transition-state theory on r²SCAN+rVV10 predicts that the reaction [C6H7N]* + MoO2Cl2 → [C6H7N]·MoO2Cl2 at a full inhibitor layer of aniline (bound by aniline → aniline*; 0.9 per nm²) on amorphous Al2O3 with 7.2 F per nm² (1.11 nm² cell, gas at 10 Pa) (remark: not checked against measurements; one patch of a glass that a learned potential made; the slab has a lower form; with estimated vibrations) has a Arrhenius activation energy of the reaction from the adsorbed state (400 °C) of 1.51 eV, a log10 of the prefactor of the reaction from the adsorbed state in s⁻¹ (400 °C) of 13.2, a log10 of the rate constant of the reaction from the adsorbed state in s⁻¹ (400 °C) of 1.9, a log10 of the reverse rate constant in s⁻¹ (400 °C) of 12.7, a Arrhenius activation energy of desorption of the gaseous product (400 °C) of 0.92 eV and a log10 of the prefactor of desorption of the gaseous product in s⁻¹ (400 °C) of 18.3. transition-state theory on ωB97M-V//r²SCAN+rVV10 predicts that the reaction OH* + nPrCOOH → C4H7O2* + H2O (nPrCOOH = butanoic acid) on amorphous SiO₂ with 4.1 OH per 100 Å² of surface (1.45 nm² surface unit cell, gas-phase pressure of 10 Pa) (remark: r2SCAN+rVV10 missed its lab check on sticking probabilities; one patch of a glass that a learned potential made; the slab has a lower form) has a Arrhenius activation energy of the reaction from the adsorbed state (250 °C) of 1.09 eV, a log10 of the rate constant of the reaction from the adsorbed state in s⁻¹ (250 °C) of 2.1, a log10 of the reverse rate constant in s⁻¹ (250 °C) of 6.9 and a log10 of the reaction probability per collision (250 °C) of -4.8. transition-state theory on rev-vdW-DF2//r²SCAN+rVV10 predicts that the reaction Hf(NMe2)4 → C8H23HfN4* + H* (by C-H scission; Hf(NMe2)4 = tetrakis(dimethylamido)hafnium) at a full inhibitor layer of acetylacetone (enol) (bound by Hacac → C5H7O2* + ½ H2; 2.7 per nm²) on clean tungsten (110) surface (1.48 nm² surface unit cell, gas-phase pressure of 10 Pa) (remark: not checked against measurements; an unconfirmed saddle; with estimated vibrations) has a Arrhenius activation energy of the reaction from the adsorbed state (250 °C) of 1.63 eV, a log10 of the rate constant of the reaction from the adsorbed state in s⁻¹ (250 °C) of -7.2 and a log10 of the reaction probability per collision (250 °C) of -21.2. transition-state theory on ωB97M-V//r²SCAN+rVV10 predicts that the reaction [C2H3O2]* + Mo(MeCp)(CO)2(NO) → [C2H3O2]Mo(MeCp)(CO)(NO)* + CO (Mo(MeCp)(CO)2(NO) = dicarbonyl(methylcyclopentadienyl)(nitrosyl)molybdenum) at a full inhibitor layer of acetic acid (bound by AcOH + NH2* → C2H3O2* + NH3; 4.3 per nm²), less one molecule per cell, on a-Si₃N₄ with 4.3 NH₂/nm² and 4.3 NH/nm² (1.16 nm² surface unit cell, gas-phase pressure of 10 Pa) (remark: not checked against measurements; its edge-sharing tetrahedra may be unusually reactive; one patch of a glass that a learned potential made; the slab has a lower form; with estimated vibrations) has a Arrhenius activation energy of the reaction from the adsorbed state (250 °C) of 1.58 eV, a log10 of the rate constant of the reaction from the adsorbed state in s⁻¹ (250 °C) of -2.3, a log10 of the reverse rate constant in s⁻¹ (250 °C) of 5.9, a Arrhenius activation energy of desorption of the gaseous product (250 °C) of 0.20 eV, a log10 of the rate constant of desorption of the gaseous product in s⁻¹ (250 °C) of 11.9 and a log10 of the reaction probability per collision (250 °C) of -11.9. transition-state theory on optB88-vdW//r²SCAN+rVV10 predicts that the reaction [C4H4N]* + HfCp(NMe2)3 → NMe2* + [C4H4N]Hf(C5H5)(NMe2)2 (HfCp(NMe2)3 = (cyclopentadienyl)tris(dimethylamido)hafnium) at a full inhibitor layer of pyrrole (bound by pyrrole + OH* → C4H4N* + H2O; 3.3 per nm²) on amorphous HfO₂ with 6.7 OH per 100 Å² of surface (1.19 nm² surface unit cell, gas-phase pressure of 10 Pa) (remark: not checked against measurements; an unconfirmed saddle; one patch of a glass that a learned potential made; with estimated vibrations) has a Arrhenius activation energy of the reaction from the adsorbed state (250 °C) of 1.38 eV, a log10 of the rate constant of the reaction from the adsorbed state in s⁻¹ (250 °C) of -3.8, a log10 of the reverse rate constant in s⁻¹ (250 °C) of -0.5 and a log10 of the reaction probability per collision (250 °C) of -11.8. transition-state theory on HSE06-D3(BJ)//r²SCAN+rVV10 predicts that the reaction [C4H9O3P]H* + Ru(EtCp)2 → [C4H9O3P]Ru(EtCp)* + EtCpH (Ru(EtCp)2 = bis(ethylcyclopentadienyl)ruthenium) at a full inhibitor layer of butylphosphonic acid (bound by BuPO3H2 + H* → PC4H10O3* + H2; 5.1 per nm²), less one molecule per cell, on silicon (100) surface, 2×1 dimer reconstruction, with one hydrogen atom on each dimer atom (1.18 nm² surface unit cell, gas-phase pressure of 10 Pa) (remark: not checked against measurements; a higher saddle may lie on the way; with estimated vibrations) has a Arrhenius activation energy of the reaction from the adsorbed state (250 °C) of 4.35 eV, a log10 of the rate constant of the reaction from the adsorbed state in s⁻¹ (250 °C) of -30.8, a log10 of the reverse rate constant in s⁻¹ (250 °C) of -1.2 and a log10 of the reaction probability per collision (250 °C) of -43.0. transition-state theory on rev-vdW-DF2//r²SCAN+rVV10 predicts that the reaction Ru(dmbd)(CO)3 → Ru(dmbd)(CO)2* + CO* (Ru(dmbd)(CO)3 = tricarbonyl(2,3-dimethylbutadiene)ruthenium) at a full inhibitor layer of ethanol (bound by EtOH → C2H5O* + ½ H2; 4.7 per nm²) on clean copper (111) surface (1.48 nm² surface unit cell, gas-phase pressure of 10 Pa) (remark: not checked against measurements; from a constrained structure, not a true saddle; the inhibitors move aside, over an unknown barrier; with estimated vibrations) has a Arrhenius activation energy of the reaction from the adsorbed state (250 °C) of 1.30 eV, a log10 of the rate constant of the reaction from the adsorbed state in s⁻¹ (250 °C) of -1.4 and a log10 of the forward rate per site in s⁻¹, ignoring the reverse reaction (250 °C) of -13.4. transition-state theory on optB88-vdW//r²SCAN+rVV10 gives the reaction RuCp2 → C10H9Ru* + H* (by C-H scission, with the H going to the surface's N; RuCp2 = bis(cyclopentadienyl)ruthenium) at a full inhibitor layer of butanethiol (bound by BuSH → C4H9S* + ½ H2; 5.6 per nm²), less one molecule per cell, on bare TiN(100) (1.78 nm² cell, gas at 10 Pa) (remark: not checked against measurements; a higher saddle may lie on the way; an unconfirmed saddle; other bonds change too; the reference layer relaxed to a lower form; with estimated vibrations) a Arrhenius activation energy of the reaction from the adsorbed state (250 °C) of 3.73 eV, a log10 of the rate constant of the reaction from the adsorbed state in s⁻¹ (250 °C) of -23.2, a log10 of the reverse rate constant in s⁻¹ (250 °C) of 4.6 and a log10 of the forward rate per site in s⁻¹, ignoring the reverse reaction (250 °C) of -30.0. transition-state theory on rev-vdW-DF2//r²SCAN+rVV10 predicts that the reaction Mo(CO)6 → Mo(CO)5* + CO* at a full inhibitor layer of CF3COOH (bound by CF3COOH → C2OF3* + O* + ½ H2; 3.9 per nm²) on clean molybdenum (110) surface (1.54 nm² surface unit cell, gas-phase pressure of 10 Pa) (remark: not checked against measurements; from a constrained structure, not a true saddle; with estimated vibrations) has a Arrhenius activation energy of the reaction from the adsorbed state (250 °C) of 1.22 eV, a log10 of the rate constant of the reaction from the adsorbed state in s⁻¹ (250 °C) of -2.8, a log10 of the reverse rate constant in s⁻¹ (250 °C) of 5.4 and a log10 of the forward rate per site in s⁻¹, ignoring the reverse reaction (250 °C) of -11.6. transition-state theory on optB88-vdW//r²SCAN+rVV10 gives the reaction Ru(tmm)(CO)3 → C7H5O3Ru* + H* (by C-H scission; Ru(tmm)(CO)3 = tricarbonyl(trimethylenemethane)ruthenium) at a full inhibitor layer of trimethylamine (bound by NMe3 → C3H8N* + ½ H2; 3.2 per nm²) on clean ruthenium (0001) surface (1.57 nm² surface unit cell, gas-phase pressure of 10 Pa) (remark: not checked against measurements; with estimated vibrations) a Arrhenius activation energy of the reaction from the adsorbed state (250 °C) of 1.46 eV, a log10 of the rate constant of the reaction from the adsorbed state in s⁻¹ (250 °C) of -1.6, a log10 of the reverse rate constant in s⁻¹ (250 °C) of 8.3 and a log10 of the reaction probability per collision (250 °C) of -12.6. transition-state theory on ωB97M-V//r²SCAN+rVV10 gives the reaction [C4H9O3P]H* + HfCl4 → [C4H9O3P]HfCl3* + HCl at a full inhibitor layer of butylphosphonic acid (bound by BuPO3H2 + OH* → PC4H10O3* + H2O; 3.4 per nm²) on amorphous MoO₃ with an OH density of 4.1 nm⁻², as a model of native Mo oxide (1.46 nm² surface unit cell, gas-phase pressure of 10 Pa) (remark: not checked against measurements; a structure isn't fully relaxed; from a constrained structure, not a true saddle; one patch of a glass that a learned potential made; with estimated vibrations) a Arrhenius activation energy of the reaction from the adsorbed state (250 °C) of 0.52 eV and a log10 of the rate constant of the reaction from the adsorbed state in s⁻¹ (250 °C) of 8.1. transition-state theory on r²SCAN+rVV10 predicts that the reaction O-H* + MoO2Cl2 → O-MoO2Cl* + HCl at a full inhibitor layer of butanethiol (bound by BuSH + OH* → C4H9S* + H2O; 3.0 per nm²), less one molecule per cell, on hydroxylated monoclinic ZrO2(-111), with 4.5 bridging OH per nm² (1.33 nm² cell, gas at 10 Pa) (remark: not checked against measurements; from a constrained structure, not a true saddle; the products lie above the transition state; with estimated vibrations) has a Arrhenius activation energy of the reaction from the adsorbed state (400 °C) of 1.43 eV, a log10 of the prefactor of the reaction from the adsorbed state in s⁻¹ (400 °C) of 13.2, a log10 of the rate constant of the reaction from the adsorbed state in s⁻¹ (400 °C) of 2.5 and a log10 of the reaction probability per collision (400 °C) of 0.0. transition-state theory on optB88-vdW//r²SCAN+rVV10 predicts that the reaction O-H* + Mo(cht)(CO)3 → O-Mo(CO)3(cht·H)* (Mo(cht)(CO)3 = tricarbonyl(cycloheptatriene)molybdenum) on Cu₂O(100) with bridging OH at an areal density of 5.6/nm², standing in for copper's native oxide (1.43 nm² surface unit cell, gas-phase pressure of 10 Pa) (remark: r2SCAN+rVV10 missed its lab check on sticking probabilities; a higher saddle may lie on the way; with estimated vibrations) has a Arrhenius activation energy of the reaction from the adsorbed state (250 °C) of 0.67 eV, a log10 of the rate constant of the reaction from the adsorbed state in s⁻¹ (250 °C) of 5.3, a log10 of the reverse rate constant in s⁻¹ (250 °C) of 9.0 and a log10 of the forward rate per site in s⁻¹, ignoring the reverse reaction (250 °C) of 0.0.